compound & space group & case & method & remark & result \\
\hline
Sn4TeSe2S & P2/m, No. 10 & - & HSE06 + SOC & - & undoped Seebeck coefficient (third, 300 K) -40 μV/K; undoped Seebeck coefficient (third, 600 K) -44 μV/K; undoped Seebeck coefficient (third, 900 K) -19 μV/K \\
ZnCoIrO6 & P-31c, No. 163 & - & r2SCAN+U & - & vibrational free energy (50 K) 72 meV/atom; vibrational free energy (100 K) 70 meV/atom; vibrational free energy (200 K) 63 meV/atom; vibrational free energy (298 K) 48 meV/atom; vibrational free energy (600 K) -31 meV/atom; vibrational free energy (1000 K) -192 meV/atom \\
BaLa2Sc2O7 & P42/mnm, No. 136 & - & r2SCAN meta-GGA & - & highest polar longitudinal frequency 695 cm-1 \\
Ca5Ga6O14 & Cmc21, No. 36 & - & r2SCAN meta-GGA & - & electron Frohlich coupling 2.14; electron polaron binding 126 meV; electron polaron mass 0.60 m_e; mean longitudinal polar phonon 57 meV \\
CaTiTeO6 & P312 & at 300 K & r2SCAN meta-GGA & - & lattice thermal conductivity 7.1 W/(m K); isotopically pure lattice thermal conductivity 7.2 W/(m K); lattice thermal conductivity in 100 nm grains 4.9 W/(m K); lattice thermal diffusivity 3.0 mm²/s; isochoric heat capacity 2.37 MJ/(m³ K); heat capacity weighted anharmonic linewidth percent of frequency 1.7 \\
Sr2GeO4 (strontium orthogermanate) & P21/c, No. 14 & hole carriers & HSE06 + SOC & The holes are so heavy that they may hop rather than move in bands, which the calculation assumes & highest power factor over relaxation time (300 K) 7.4 ×10¹⁰ W/(m K² s); highest power factor over relaxation time (600 K) 6.7 ×10¹⁰ W/(m K² s); highest power factor over relaxation time (900 K) 7.6 ×10¹⁰ W/(m K² s) \\
CaIn2P2 & R-3m, No. 166 & - & HSE06 + SOC & - & undoped Seebeck coefficient (a, 600 K) -477 μV/K; undoped Seebeck coefficient (a, 900 K) -366 μV/K; undoped Seebeck coefficient (c, 600 K) 386 μV/K; undoped Seebeck coefficient (c, 900 K) 320 μV/K \\
Li7Ge2 & Cmmm, No. 65 & hole carriers & r2SCAN + SOC & The undoped crystal's own electrons and holes change the coefficient by 10 μV/K or more up to 10²¹ per cm³ at 300 K, up to 10²¹ at 600 K and up to 10²¹ at 900 K, and the second set's often at heavier doping and lower temperature too. Those values, of which some even have their sign reversed, hang on the overlap, and on giving electrons and holes the same relaxation time. r2SCAN can close a real gap. HSE06 gives these bands no gap & Seebeck coefficient at 600 K (doping 1e+18 per cm³) -9 μV/K; Seebeck coefficient at 600 K (doping 1e+19 per cm³) -9 μV/K; Seebeck coefficient at 600 K (doping 1e+20 per cm³) -9 μV/K; Seebeck coefficient at 600 K (doping 1e+21 per cm³) -8 μV/K \\